DFT results

SiMe3(NEt2) adsorbed on TiN(111), with a full layer of O in the places of the next N, coverage 1.08 × 10¹⁴ cm⁻², molecular state by rev-vdW-DF2 (remark: an idealized termination; a bond of the surface opens) → shortest bond from adsorbate N to surface Ti 2.16 Å
SiH(NMe2)3 adsorbed on hydroxylated anatase TiO2(001), with 4.7 terminal OH per nm², coverage 0.78 × 10¹⁴ cm⁻², molecular state by r2SCAN+rVV10 (remark: the real surface's reconstruction is left out; at best metastable, as a reacted form is lower in r2SCAN+rVV10) → shortest bond from adsorbate N to surface Ti 2.47 Å, shortest hydrogen bond (O-H···N, from the surface's H to the acceptor) 1.80 Å, largest change in Si-N bond length on adsorption 0.089 Å, largest change in C-N bond length on adsorption 0.041 Å, largest change in Si-H bond length on adsorption -0.021 Å
NH3 adsorbed on bare C54-TiSi2(001), coverage 0.64 per nm², intact by RPBE (remark: the thin slab distorts; the surface is metastable, as it has a lower form) → shortest bond from adsorbate N to surface Ti 2.30 Å
SiH(NMe2)3 adsorbed on bare Ti(0001), coverage 0.84 × 10¹⁴ cm⁻², molecular state by r2SCAN+rVV10 (remark: the slab's magnetism is unchecked; the slab's magnetism is probably much exaggerated; at best metastable, as a reacted form is lower in r2SCAN+rVV10) → shortest bond from adsorbate N to surface Ti 2.36 Å, largest change in Si-N bond length on adsorption 0.081 Å, largest change in C-N bond length on adsorption 0.045 Å